crystal, space group, system, measured, method, remark, theoretical energy band gap [eV]
AsCa, P-62m, "(10-10) surface, 11.3 Å thick film", -, BEEF-vdW, -, 0.00
In2Ga3AsSb4, Imm2, "(010) surface, 4.4 Å film", -, r2SCAN+D4, -, 0.71
LaSc5Zn4, -, "(101)-oriented slab, slab thickness of about 10 Å, indexed in the ordered cell, Sc atoms nearest the surface replaced with Mg", -, HISS, -, 0.00
AsSn, -, "(100)-oriented slab, approximately 8 Å thick, with In on the outermost Sn sites", -, DFT (LDA), -, 0.00
IrNaS2, P-3m1, -, -, HISS, -, 2.88
BiIr2SbSe2, P21, -, -, DFT-HSE06, -, 1.42
CFLaN2, P21/m, -, -, HISS, -, 4.76
Ni2Si3Ti, I4/mmm, "(101) surface, 7.3 Å thick film", -, DFT-HSE06, -, 0.00
H6IrK2Na, Fm-3m, "(110) surface, 8.5 Å thick film", -, DFT (LDA), -, 1.72
Au6HgInMg4, P2/m, -, -, rev-vdW-DF2, -, 0.00
beta-Cl3CrRb, -, -, -, DFT-r2SCAN, "not the ground state; doubtful: the cells may differ in a second way, such as a distortion that only some of them made, so their differences needn't come from the stated change", 0.89
SrRuGa, P4/nmm, "(101) surface, 15.1 Å film", -, HSEsol, -, 0.00
In6Sc5Ti, Immm, -, -, DFT-HSE06, -, 0.00
AlCo2Ga, Fm-3m, "(110) surface, 6.0 Å thick film", -, DFT-HSE06, -, 0.00
Ca2GeO4, Fddd, -, -, PBEsol0, -, 6.15
AlCuTe2, I-42d, -, band gap = 2.06 eV, DFT-HSE06, -, 2.23
MgPd2Ga, Fm-3m, "(110) surface, 8.7 Å film", -, DFT-HSE06, -, 0.00
Mg2PtSr, Cmcm, "(001) surface, 12.2 Å thick film", -, DFT-HSE06, -, 0.00
TaTe3, P21/m, "atomically thin sheet, 1L", -, r2SCAN+D3(BJ)-ATM+SOC, -, 0.00
C2CsK, Pnma, -, -, optB86b-vdW, -, 3.48
O4Sn3, Pbam, "(100) surface, 7.3 Å thick film", O4Sn3 (phase not stated): optical gap = 2.62 eV (hydrothermally grown microspheres), DFT-HSE06, -, 1.73
Cl6HgPdTl2, C2/m, "(010) surface, 10.2 Å thick film", -, HLE17, -, 1.55
Ag2AsCuS4, C2, -, -, rMS-RPBEl, -, 0.53
Ba3O9W2, R-3c, -, -, DFT-HSE06, -, 5.07